| Formula | Case | Theory | Remark | Result |
|---|---|---|---|---|
| CH2C(CH)C(CH2)CH2/RuSi(110) (CsCl-type, Ru/Si-terminated) | - | r2SCAN+rVV10//rev-vdW-DF2 | the same calculation in rev-vdW-DF2 missed its lab check | formation energy (against CH4(g) and H2(g)) 7.18 eV |
| CH3C(CH)O adsorbed on Ni(111) | - | rev-vdW-DF2 | this method missed its lab check | formation energy (against CH4(g), H2O(g) and H2(g)) 2.68 eV |
| CHCCCH2CHC on Ir(111) | - | rev-vdW-DF2 | this method missed its lab check | formation energy (against CH4(g) and H2(g)) 5.64 eV |
| AlHI on Al/Sc-terminated Al3Sc(111) | - | optB88-vdW//rev-vdW-DF2 | the same calculation in rev-vdW-DF2 missed its lab check | formation energy (against Al(s) and HI(g)) -2.08 eV |
| nitrogen incorporated in place of oxygen in an amorphous Ga-Zn-O network (Ga-to-Zn ratio of 2 to 1) | O position with first-shell Ga at 1.86, 1.92, 2.02 Å in the undefected host, EF at the CB minimum, (1/2)N2 and (1/2)O2 as energy references | HSE06 (relaxed in HSE06) | a learned potential made the glass; not checked against measurements, and a related check on crystals missed; one site in one model | formation energy (charge 0) 4.61 eV; formation energy (charge -1) 3.14 eV |
| Ti(cyclo[CCHCHCHCH])Cl3 adsorbed on Si-terminated TiSi(210) (axes b < c < a) | - | RPBE//rev-vdW-DF2 | the same calculation in rev-vdW-DF2 missed its lab check; a bond is so stretched that an adsorbate may be little more than its pieces | formation energy (against Ti(s), CH4(g), HCl(g) and H2(g)) 2.15 eV |
| nitrogen substituting for oxygen in amorphous indium gallium zinc oxide (In:Ga:Zn = 2:1:3) | site-averaged, EF at the CBM, relative to ½N2 and ½O2 | DD-PBE0 | a learned potential made the glass; not checked against measurements, and a related check on crystals missed; a single hole may be bound too weakly | formation energy (charge 0) 4.73 eV |
| BF adsorbed on Mo(110) precovered with 23.2 B per nm² | 1.12 nm² cell | RPBE//rev-vdW-DF2 | the same calculation in rev-vdW-DF2 missed its lab check on clean surfaces | formation energy (against BH3(g), HF(g) and H2(g)) -2.64 eV; change in adsorption energy from the clean surface (positive if weaker) -0.39 eV |